Computed values

formula; case; theory; remark; ground-state partial charge on Hf from Bader analysis [e]; final-state Bader charge of Hf, including the core-hole charge [e]; spread of the Hf 4f7/2 initial-state shifts across like atoms (highest minus lowest) [eV]
a-HfO2 (6.7 OH/nm²); "surface Hf atom (bonded to 6 O, and to O of the adsorbate; 3.3 Å below the adsorbate-free surface's top heavy atom; one of 2 alike) beside intact adsorbed hexafluoroacetylacetone (enol), 0.84 nm⁻² coverage"; r²SCAN on r²SCAN+rVV10 geometries; "one small patch, and a learned potential made the glass; at best metastable, as a reacted form is lower; a bond of the surface opens"; 2.61; 2.74; 0.12